Crystal  System  Method  Remark  Result
clean c-TaN(100), distorted  reaction HfCp2Cl2 → Hf(C5H5)Cl2* + C5H5* (HfCp2Cl2 = dichlorobis(cyclopentadienyl)hafnium), 1.54 nm² periodic slab, gas held at 10 Pa  transition-state theory on rev-vdW-DF2//r2SCAN+rVV10  this method missed its lab check on sticking probabilities; a higher saddle may lie on the way; a structure isn't fully relaxed; its electronic state is in doubt; the ideal slab's distortion is peculiar to this cell; the product can fall back, so it assumes a further step that takes 1 s; the saddle covers only part of the step; with estimated vibrations  log10 of the net rate per site in s⁻¹ at 150 °C, for this reaction in the absence of competing ones 3.7; log10 of the net rate per site in s⁻¹ at 250 °C, for this reaction in the absence of competing ones 3.1; log10 of the net rate per site in s⁻¹ at 350 °C, for this reaction in the absence of competing ones 2.6; log10 of the net rate per site in s⁻¹ at 450 °C, for this reaction in the absence of competing ones 2.1
aminated monoclinic HfO2(001), with 3.8 bridging NH2 and 3.8 bridging OH per nm²  reaction N-H* + Ru(EtCp)2 → N-Ru(EtCp)* + EtCpH (Ru(EtCp)2 = bis(ethylcyclopentadienyl)ruthenium), 1.06 nm² cell, gas at 10 Pa  transition-state theory on r2SCAN+rVV10  this method missed its lab check on sticking probabilities; crowded by its periodic images; the slab has a lower form; with estimated vibrations  log10 of the net rate per site in s⁻¹ at 150 °C, for this reaction in the absence of competing ones -19.0; log10 of the net rate per site in s⁻¹ at 250 °C, for this reaction in the absence of competing ones -15.5; log10 of the net rate per site in s⁻¹ at 350 °C, for this reaction in the absence of competing ones -13.2; log10 of the net rate per site in s⁻¹ at 450 °C, for this reaction in the absence of competing ones -11.4
TiN(111), with a full layer of O in the places of the next N, and H on one O in three, carrying the product of O-H* + Mo(NMe2)4 → O-Mo(NMe2)3* + HNMe2  reaction Mo(NMe2)3* + H2 → MoH(NMe2)2* + HNMe2, 0.93 nm² periodic slab, gas held at 10 Pa  transition-state theory on rev-vdW-DF2//r2SCAN+rVV10  not checked against measurements; the precursor's own reaction is doubtful  log10 of the net rate per site in s⁻¹ at 150 °C, for this reaction in the absence of competing ones -16.1; log10 of the net rate per site in s⁻¹ at 250 °C, for this reaction in the absence of competing ones -12.5; log10 of the net rate per site in s⁻¹ at 350 °C, for this reaction in the absence of competing ones -10.0; log10 of the net rate per site in s⁻¹ at 450 °C, for this reaction in the absence of competing ones -8.2
Si(100)-(2×1), with one H on each dimer atom, carrying the product of Si-H* + MoO2Cl2 → Si-MoO2Cl* + HCl (with one of its O inserted into a bond of the surface)  reaction MoOCl(μ-O)* + H2 → MoHO(μ-O)* + HCl, 1.18 nm² cell, gas at 10 Pa  transition-state theory on HSE06-D3(BJ)//r2SCAN+rVV10  not checked against measurements; a barrierless path may exist; a lower path may exist; a spin crossing wasn't calculated; a structure isn't fully relaxed; the precursor's own reaction is doubtful  log10 of the net rate per site in s⁻¹ at 150 °C, for this reaction in the absence of competing ones -11.1; log10 of the net rate per site in s⁻¹ at 250 °C, for this reaction in the absence of competing ones -8.1; log10 of the net rate per site in s⁻¹ at 350 °C, for this reaction in the absence of competing ones -6.3; log10 of the net rate per site in s⁻¹ at 450 °C, for this reaction in the absence of competing ones -4.9
amorphous Si3N4 with 4.3 NH2 and 4.3 NH per nm²  reaction [C6H5O]* + Hf(NMe2)4 → NMe2* + [C6H5O]Hf(NMe2)3 (Hf(NMe2)4 = tetrakis(dimethylamido)hafnium) at a full inhibitor layer of phenol (bound by phenol → C6H5O* + H*; 1.7 per nm²), 1.16 nm² cell, gas at 10 Pa  transition-state theory on r2SCAN+rVV10  not checked against measurements; from a constrained structure, not a true saddle; its edge-sharing tetrahedra may be unusually reactive; one patch of a glass that a learned potential made; the slab has a lower form; with estimated vibrations  log10 of the net rate per site in s⁻¹ at 150 °C, for this reaction in the absence of competing ones -14.5; log10 of the net rate per site in s⁻¹ at 250 °C, for this reaction in the absence of competing ones -12.7; log10 of the net rate per site in s⁻¹ at 350 °C, for this reaction in the absence of competing ones -11.4
chlorine-passivated Si0.5Ge0.5(100)-(2×1) surface with a single Cl on every dimer atom  reaction SiH3Cl → SiH3* + Cl* (opening one of the surface's Si-Ge bonds), 1.22 nm² periodic slab, gas held at 10 Pa  transition-state theory on rev-vdW-DF2//r2SCAN+rVV10  this method missed its lab check on sticking probabilities; a lower path may exist; one random arrangement of the alloy; the product can fall back, so it assumes a further step that takes 1 s; with estimated vibrations  log10 of the net rate per site in s⁻¹ at 150 °C, for this reaction in the absence of competing ones -26.0; log10 of the net rate per site in s⁻¹ at 250 °C, for this reaction in the absence of competing ones -23.5; log10 of the net rate per site in s⁻¹ at 350 °C, for this reaction in the absence of competing ones -21.8; log10 of the net rate per site in s⁻¹ at 450 °C, for this reaction in the absence of competing ones -20.5
OH-terminated hexagonal La2O3(0001) at a coverage of 10.0 OH nm⁻²  reaction O-H* + MoO2Cl2 → O-MoOCl2(OH)*, 1.20 nm² periodic slab, gas held at 10 Pa  transition-state theory on rev-vdW-DF2//r2SCAN+rVV10  this method missed its lab check on sticking probabilities; a higher saddle may lie on the way; includes a surface proton's move; other bonds change too; the product can fall back, so it assumes a further step that takes 1 s; the saddle may be that of another motion; the slab has a lower form; the surface has many forms, and lower ones may exist; with estimated vibrations  log10 of the net rate per site in s⁻¹ at 150 °C, for this reaction in the absence of competing ones -8.8; log10 of the net rate per site in s⁻¹ at 250 °C, for this reaction in the absence of competing ones -7.0; log10 of the net rate per site in s⁻¹ at 350 °C, for this reaction in the absence of competing ones -5.8; log10 of the net rate per site in s⁻¹ at 450 °C, for this reaction in the absence of competing ones -5.0
bare W(110)  reaction SiH2(NEt2)2 → SiH2(NEt2)* + NEt2* (SiH2(NEt2)2 = bis(diethylamino)silane) at a full inhibitor layer of butanethiol (bound by BuSH → C4H9S* + ½ H2; 6.1 per nm²), 1.48 nm² cell, gas at 10 Pa  transition-state theory on optB88-vdW//r2SCAN+rVV10  not checked against measurements; from a constrained structure, not a true saddle; the final products' energy is unknown; the inhibitors move aside, over an unknown barrier; with estimated vibrations  log10 of the net rate per site in s⁻¹ at 150 °C, for this reaction in the absence of competing ones -107.9; log10 of the net rate per site in s⁻¹ at 250 °C, for this reaction in the absence of competing ones -87.8; log10 of the net rate per site in s⁻¹ at 350 °C, for this reaction in the absence of competing ones -74.1
bare (110) face of molybdenum  reaction MoF6 → MoF4* + F* + F* at a full inhibitor layer of butanal (bound by butanal → C4H7O* + ½ H2; 5.9 per nm²), 1.54 nm² periodic slab, gas held at 10 Pa  transition-state theory on rev-vdW-DF2//r2SCAN+rVV10  not checked against measurements; each molecule is taken to wait as the bound ion; from a constrained structure, not a true saddle; the adsorbed precursor is ionized, so this holds only at about one per cell; the inhibitors move aside, over an unknown barrier; the top may be a constrained point on the way into the layer; with estimated vibrations  log10 of the net rate per site in s⁻¹ at 250 °C, for this reaction in the absence of competing ones -7.6; log10 of the net rate per site in s⁻¹ at 400 °C, for this reaction in the absence of competing ones -5.4; log10 of the net rate per site in s⁻¹ at 550 °C, for this reaction in the absence of competing ones -4.2
bare (111) face of copper  reaction Ru(EtCp)2 → C14H17Ru* + H* (by C-H scission; Ru(EtCp)2 = bis(ethylcyclopentadienyl)ruthenium) at a full inhibitor layer of 1,2,4-triazole (bound by triazole → C2H2N3* + ½ H2; 5.4 per nm²), less one molecule per cell,, 1.48 nm² periodic slab, gas held at 10 Pa  transition-state theory on optB88-vdW//r2SCAN+rVV10  not checked against measurements; an unconfirmed saddle; assumes that the H is carried off; the inhibitors move aside, over an unknown barrier; with estimated vibrations  log10 of the net rate per site in s⁻¹ at 150 °C, for this reaction in the absence of competing ones -15.3; log10 of the net rate per site in s⁻¹ at 250 °C, for this reaction in the absence of competing ones -12.5; log10 of the net rate per site in s⁻¹ at 350 °C, for this reaction in the absence of competing ones -10.5
w-CoO(0001) with a bridging OH density of 5.7 × 10¹⁴ cm⁻² (Co native oxide model)  reaction Ru(tmm)(CO)3 → Ru(tmm)(CO)2* + CO (Ru(tmm)(CO)3 = tricarbonyl(trimethylenemethane)ruthenium) at a full inhibitor layer of 3-hexyne (bound by hexyne + H* → C6H11*; 2.8 per nm²), 1.40 nm² periodic slab, gas held at 10 Pa  transition-state theory on rev-vdW-DF2//r2SCAN+rVV10  not checked against measurements; from a constrained structure, not a true saddle; the final products' energy is unknown; this method nearly closes the oxide's gap; with estimated vibrations  log10 of the net rate per site in s⁻¹ at 150 °C, for this reaction in the absence of competing ones -47.8; log10 of the net rate per site in s⁻¹ at 250 °C, for this reaction in the absence of competing ones -38.7; log10 of the net rate per site in s⁻¹ at 350 °C, for this reaction in the absence of competing ones -32.6
bare Ru(0001)  reaction [C5HF6O2]* + Ru(tmm)(CO)3 → [C5HF6O2]Ru(tmm)(CO)2* + CO (Ru(tmm)(CO)3 = tricarbonyl(trimethylenemethane)ruthenium) at a full inhibitor layer of hexafluoroacetylacetone (enol) (bound by Hhfac → C5HO2F6* + ½ H2; 2.5 per nm²), 1.57 nm² cell, gas at 10 Pa  transition-state theory on optB88-vdW//r2SCAN+rVV10  not checked against measurements; from a constrained structure, not a true saddle; the final products' energy is unknown; with estimated vibrations  log10 of the net rate per site in s⁻¹ at 150 °C, for this reaction in the absence of competing ones -26.1; log10 of the net rate per site in s⁻¹ at 250 °C, for this reaction in the absence of competing ones -21.4; log10 of the net rate per site in s⁻¹ at 350 °C, for this reaction in the absence of competing ones -18.1
bare Rh(111)  reaction C5H14NSi* → CH2* + C4H12NSi* at a full inhibitor layer of (dimethylamino)trimethylsilane (bound by SiMe3(NMe2) → SiC5H14N* + ½ H2; 2.0 per nm²), 0.99 nm² cell  transition-state theory on rev-vdW-DF2//r2SCAN+rVV10  r2SCAN+rVV10 missed its lab check on layers' densities and losses; faster ways of decomposing weren't searched; its electronic state is in doubt; r2SCAN+rVV10's magnetism here may be an artefact; the product can fall back, so it assumes a further step that takes 1 s; the products may lie far above their lowest places; with estimated vibrations  log10 of the net rate per site in s⁻¹ at 150 °C, for this reaction in the absence of competing ones 4.9; log10 of the net rate per site in s⁻¹ at 250 °C, for this reaction in the absence of competing ones 3.8; log10 of the net rate per site in s⁻¹ at 350 °C, for this reaction in the absence of competing ones 3.1; log10 of the net rate per site in s⁻¹ at 450 °C, for this reaction in the absence of competing ones 2.6
amorphous MoO3 with 4.1 OH per nm² (a model of molybdenum's native oxide)  reaction MoCl5 → MoCl4* + Cl* at a full inhibitor layer of butylphosphonic acid (bound by BuPO3H2 + OH* → PC4H10O3* + H2O; 3.4 per nm²), 1.46 nm² cell, gas at 10 Pa  transition-state theory on HSE06-D3(BJ)//r2SCAN+rVV10  not checked against measurements; a lower path may exist; a product has no bond to the surface, and might desorb; a structure isn't fully relaxed; a surface atom is drawn up, over an unknown barrier; from a constrained structure, not a true saddle; its electronic state is in doubt; may be too low, as electrons probably enter the slab's coarsely sampled conduction band; one patch of a glass that a learned potential made; the product can fall back, so it assumes a further step that takes 1 s; with estimated vibrations  log10 of the net rate per site in s⁻¹ at 250 °C, for this reaction in the absence of competing ones -1.8; log10 of the net rate per site in s⁻¹ at 400 °C, for this reaction in the absence of competing ones -4.4; log10 of the net rate per site in s⁻¹ at 550 °C, for this reaction in the absence of competing ones -6.1
amorphous SiO2 film surface with an areal OH density of 4.1/nm²  reaction O-[C10H23Si]* + HfCl4 → O-HfCl3* + [C10H23Si]Cl at a full inhibitor layer of (dimethylamino)dimethyl(octyl)silane (bound by SiMe2(nOct)(NMe2) + H* → SiC10H23* + C2H7N; 2.8 per nm²), less one molecule per cell,, 1.45 nm² periodic slab, gas held at 10 Pa  transition-state theory on ωB97M-V//r2SCAN+rVV10  not checked against measurements; an unconfirmed saddle; one patch of a glass that a learned potential made; the reference layer relaxed to a lower form; the separated products may be too high; the slab has a lower form; with estimated vibrations  log10 of the net rate per site in s⁻¹ at 150 °C, for this reaction in the absence of competing ones -11.9; log10 of the net rate per site in s⁻¹ at 250 °C, for this reaction in the absence of competing ones -9.7; log10 of the net rate per site in s⁻¹ at 350 °C, for this reaction in the absence of competing ones -8.2
bare (0001) face of cobalt  reaction C4H10O3P* → C4H10O2P* + O* at a full inhibitor layer of butylphosphonic acid (bound by BuPO3H2 → PC4H10O3* + ½ H2; 5.4 per nm²), cell footprint 1.47 nm²  transition-state theory on rev-vdW-DF2//r2SCAN+rVV10  r2SCAN+rVV10 missed its lab check on layers' densities and losses; faster ways of decomposing weren't searched; the product can fall back, so it assumes a further step that takes 1 s; the products may lie far above their lowest places; with estimated vibrations  log10 of the net rate per site in s⁻¹ at 150 °C, for this reaction in the absence of competing ones -16.0; log10 of the net rate per site in s⁻¹ at 250 °C, for this reaction in the absence of competing ones -13.0; log10 of the net rate per site in s⁻¹ at 350 °C, for this reaction in the absence of competing ones -10.9; log10 of the net rate per site in s⁻¹ at 450 °C, for this reaction in the absence of competing ones -9.4
bare (111) face of iridium  reaction MoO2Cl2 → MoO2Cl* + Cl* at a full inhibitor layer of butanethiol (bound by BuSH → C4H9S* + ½ H2; 5.7 per nm²), less one molecule per cell,, 1.59 nm² periodic slab, gas held at 10 Pa  transition-state theory on rev-vdW-DF2//r2SCAN+rVV10  not checked against measurements; from a constrained structure, not a true saddle; the adsorbed precursor is ionized, so this holds only at about one per cell; the product can fall back, so it assumes a further step that takes 1 s; the top may be a constrained point on the way into the layer; with estimated vibrations  log10 of the net rate per site in s⁻¹ at 250 °C, for this reaction in the absence of competing ones 0.0; log10 of the net rate per site in s⁻¹ at 400 °C, for this reaction in the absence of competing ones -2.9; log10 of the net rate per site in s⁻¹ at 550 °C, for this reaction in the absence of competing ones -4.8
bare TiSi2(001) in the C54 phase  reaction [C2H5O]* + MoCl5 → Cl* + [C2H5O]MoCl4 at a full inhibitor layer of ethanol (bound by EtOH → C2H5O* + H*; 5.1 per nm²), 1.57 nm² periodic slab, gas held at 10 Pa  transition-state theory on rev-vdW-DF2//r2SCAN+rVV10  not checked against measurements; an unconfirmed saddle; the adsorbed precursor is ionized, so this holds only at about one per cell; the separated products may be too high; the slab has a lower form; with estimated vibrations  log10 of the net rate per site in s⁻¹ at 250 °C, for this reaction in the absence of competing ones 0.8; log10 of the net rate per site in s⁻¹ at 400 °C, for this reaction in the absence of competing ones 0.1; log10 of the net rate per site in s⁻¹ at 550 °C, for this reaction in the absence of competing ones -0.3
bare CoSi2(111) with the surface stacking sequence Si/Co/Si  reaction Hf(NMe2)4 → Hf(NMe2)3* + NMe2* (Hf(NMe2)4 = tetrakis(dimethylamido)hafnium) at a full inhibitor layer of aniline (bound by aniline → C6H6N* + H*; 3.6 per nm²), 1.10 nm² periodic slab, gas held at 10 Pa  transition-state theory on rev-vdW-DF2//r2SCAN+rVV10  not checked against measurements; a surface atom is drawn up, over an unknown barrier; from a constrained structure, not a true saddle; the final products' energy is unknown; with estimated vibrations  log10 of the net rate per site in s⁻¹ at 150 °C, for this reaction in the absence of competing ones -47.1; log10 of the net rate per site in s⁻¹ at 250 °C, for this reaction in the absence of competing ones -39.6; log10 of the net rate per site in s⁻¹ at 350 °C, for this reaction in the absence of competing ones -34.5
bare (111) face of platinum  reaction Hf(NMe2)4 → C8H23HfN4* + H* (by C-H scission; Hf(NMe2)4 = tetrakis(dimethylamido)hafnium) at a full inhibitor layer of butylphosphonic acid (bound by BuPO3H2 → PC4H10O3* + ½ H2; 4.8 per nm²), 1.67 nm² periodic slab, gas held at 10 Pa  transition-state theory on rev-vdW-DF2//r2SCAN+rVV10  not checked against measurements; from a constrained structure, not a true saddle; its electronic state is in doubt; other bonds change too; the final products' energy is unknown; with estimated vibrations  log10 of the net rate per site in s⁻¹ at 150 °C, for this reaction in the absence of competing ones -72.7; log10 of the net rate per site in s⁻¹ at 250 °C, for this reaction in the absence of competing ones -60.0; log10 of the net rate per site in s⁻¹ at 350 °C, for this reaction in the absence of competing ones -51.3